With r2SCAN meta-GGA, we obtain for intermetallic La2MgZn [P4/mmm, tetragonal] a modulus of rigidity of 21.6 GPa, a Young's modulus of 55.1 GPa, a Poisson's ratio ν of 0.27, a density of 5.29 g/cm^3, a bulk modulus B of 40.2 GPa and a universal anisotropy of 2.1.
Calculations on Sr2Ca7 [P-31m] with r2SCAN meta-GGA yield a modulus of rigidity of 7.9 GPa, a Young's modulus of 20.4 GPa, a Poisson's ratio ν of 0.29, a density of 1.83 g/cm^3, a bulk modulus B of 16.1 GPa and a universal anisotropy of 3.1.
With r2SCAN meta-GGA, we obtain for GdAlO3 perovskite [Pnma, orthorhombic] a modulus of rigidity of 123 GPa, a Young's modulus of 307 GPa, a Poisson's ratio ν of 0.25, a density of 7.44 g/cm^3, a bulk modulus B of 202 GPa and a universal anisotropy of 0.22. As measured, it has a shear modulus of 120 GPa (perovskite, isotropic aggregate), a density of 7.44 g/cm³ (perovskite) and a bulk modulus of 203 GPa (perovskite, adiabatic aggregate value).
With r2SCAN meta-GGA, we obtain for intermetallic La14YAl [P4/mmm, tetragonal] a modulus of rigidity of 15.6 GPa, a Young's modulus of 39.1 GPa, a Poisson's ratio ν of 0.25, a density of 6.12 g/cm^3, a bulk modulus B of 26.2 GPa and a universal anisotropy of 0.96.
Calculations on TlFeC3O4N [P2_13, cubic] with r2SCAN meta-GGA yield a modulus of rigidity of 4.4 GPa, a Young's modulus of 11.9 GPa, a Poisson's ratio ν of 0.33, a density of 3.58 g/cm^3, a bulk modulus B of 11.9 GPa and a universal anisotropy of 0.27.
Calculations on K3Cr11S18 [C2/m] with r2SCAN meta-GGA yield a modulus of rigidity of 38.3 GPa, a Young's modulus of 94.8 GPa, a Poisson's ratio ν of 0.24, a density of 3.48 g/cm^3, a bulk modulus B of 58.1 GPa and a universal anisotropy of 0.43.
Calculations on intermetallic TaNb5Mo6 [Immm, orthorhombic] with r2SCAN meta-GGA yield a modulus of rigidity of 78.1 GPa, a Young's modulus of 210 GPa, a Poisson's ratio ν of 0.35, a density of 10.1 g/cm^3, a bulk modulus B of 229 GPa and a universal anisotropy of 0.74.
With r2SCAN meta-GGA, we obtain for Ta3VC2As2 [P3m1, trigonal] a modulus of rigidity of 135 GPa, a Young's modulus of 338 GPa, a Poisson's ratio ν of 0.25, a density of 11.7 g/cm^3, a bulk modulus B of 223 GPa and a universal anisotropy of 0.30.
Calculations on the lanthanum gallium bismuth nitride La7GaBi2N2 [I4/mmm, tetragonal] with r2SCAN+rVV10 yield a modulus of rigidity of 32.4 GPa, a Young's modulus of 83.1 GPa, a Poisson's ratio ν of 0.28, a density of 7.33 g/cm^3, a bulk modulus B of 63.2 GPa and a universal anisotropy of 0.42.
With r2SCAN+rVV10, we obtain for intermetallic BaNi [P6_3/mmc, hexagonal] a modulus of rigidity of 6.2 GPa, a Young's modulus of 17.1 GPa, a Poisson's ratio ν of 0.37, a density of 5.10 g/cm^3, a bulk modulus B of 20.0 GPa and a universal anisotropy of 23.
With r2SCAN meta-GGA, we obtain for half-Heusler YAuSn [F-43m] a modulus of rigidity of 45.8 GPa, a Young's modulus of 117 GPa, a Poisson's ratio ν of 0.28, a density of 8.95 g/cm^3, a bulk modulus B of 89.0 GPa and a universal anisotropy of 0.04.
Calculations on Ca3PdSn3 [C2/m] with r2SCAN meta-GGA yield a modulus of rigidity of 29.2 GPa, a Young's modulus of 73.8 GPa, a Poisson's ratio ν of 0.26, a density of 5.11 g/cm^3, a bulk modulus B of 51.9 GPa and a universal anisotropy of 0.17.
Calculations on intermetallic PdAl2 [Fm-3m, cubic] with r2SCAN meta-GGA yield a modulus of rigidity of 37.8 GPa, a Young's modulus of 103 GPa, a Poisson's ratio ν of 0.36, a density of 5.18 g/cm^3, a bulk modulus B of 121 GPa and a universal anisotropy of 0.09.
Calculations on NiSnTeO6 [P-31c, trigonal] with r2SCAN+U yield a modulus of rigidity of 69.8 GPa, a Young's modulus of 181 GPa, a Poisson's ratio ν of 0.29, a density of 6.45 g/cm^3, a bulk modulus B of 136 GPa and a universal anisotropy of 0.51.
Calculations on Sm2Fe17N3 [R-3m] with r2SCAN meta-GGA yield a modulus of rigidity of 87.0 GPa, a Young's modulus of 220 GPa, a Poisson's ratio ν of 0.26, a density of 7.71 g/cm^3, a bulk modulus B of 153 GPa and a universal anisotropy of 0.05. In the lab, it shows a density of 7680 kg/m³ (rhombohedral, Th2Zn17 type).
Calculations on RhZn8 [I4/mmm] with r2SCAN meta-GGA yield a modulus of rigidity of 35.5 GPa, a Young's modulus of 96.7 GPa, a Poisson's ratio ν of 0.36, a density of 8.40 g/cm^3, a bulk modulus B of 115 GPa and a universal anisotropy of 2.7.